Simulation summary

DFT (r2SCAN) gives AlN (space group P63mc) (wurtzite structure, under a constant hydrostatic pressure of 8 GPa, in shear on (0001) along [1-100], other stresses relaxed, stress and strain counted from the hydrostatic state) a shear-induced dilatation at 1.4% shear strain of 0.0 %, a shear-induced dilatation at 3.5% shear strain of 0.0 %, a shear-induced dilatation at 7% shear strain of 0.0 %, a shear-induced dilatation at 10.5% shear strain of -0.1 %, a shear-induced dilatation at 14% shear strain of -0.3 % and a shear-induced dilatation at 17.5% shear strain of -0.6 %. DFT (r2SCAN) gives an ordered alloy formed by replacing 1 out of every 8 Ga atoms with Cd in GaN (space group P6₃mc) (wurtzite phase, neutral Ga₇CdN₈ cell with P3m1 symmetry, sheared on the (101̄0) plane in the [1̄21̄0] direction, all other stresses relaxed to zero) (remark: run without spin, though a magnetic state lies lower at the highest stress) a shear-induced dilatation at 21% shear strain of -1.3 %, a shear-induced dilatation at 24.5% shear strain of -2.0 % and a shear-induced dilatation at 28% shear strain of -2.8 %.